crystal, symmetry, system, theory, result
SnTiS4, "I-4, No. 82", -, LDA, m_e* 0.60 m₀
Zn2CaSi2, "I4/mmm, No. 139", -, HSE06, calculated energy band gap 0.00 eV
Zn4Mg2S3Te3, "P3m1, No. 156", -, LAK, calculated smallest direct gap 1.126 eV
TiMgF6, "R-3, No. 148", -, r2SCAN+D3(BJ)-ATM, calculated smallest direct gap 5.446 eV
Zn3Cd3S2Te4, "P3m1, No. 156", -, PET-OMAD-S (machine-learned potential), bulk modulus K 49 GPa
SnTi2, "P6_3/mmc, No. 194", "(0001) biaxial strain, ε = -1.5%", HSE12, lowest optical-branch frequency at the BZ center (negative for an imaginary mode) 99.33 1/cm
Co3Si, "Pm-3m, No. 221", "(111) biaxial strain, ε = -0.75%", SevenNet-l3i5 (machine-learned potential), strain energy per atom 1.446 meV atom⁻¹; mean in-plane normal stress in the tension-positive convention -2.973 GPa
Pt5W, "P-62m, No. 189", at a pressure of 4.5 GPa, CHGNet 0.3.0 (machine-learned potential), average volume per atom 15.3 Å3/atom